Simulation summary

Q: What does r²SCAN give for ordered Sc$_{0.25}$Al$_{0.75}$N (Amm2)?
A: The density is 3.31 g/cm³, the energy above competing phases is 201 meV/atom and the cohesive energy is 5.82 eV/atom.

Task: estimate the r²SCAN result for Mg$_{3}$TcN$_{4}$ (P2/c).
Answer: volume 10.1 Å³/atom

Q: What does r²SCAN give for Ga$_{2}$Si$_{2}$O$_{7}$ (C2/c)?
A: The electronic permittivity is 2.99, the lowest optical vibration is 124 cm⁻¹ and the highest vibration at Γ, with the longitudinal shift is 1168 cm⁻¹.

Task: estimate the r²SCAN+rVV10 result for Ca$_{5}$Al$_{2}$Bi$_{6}$ (Pbam).
Answer: plasma frequency along a 2.16 eV, plasma frequency along b 0.92 eV, plasma frequency along c 1.86 eV and highest plasma frequency of any direction 2.16 eV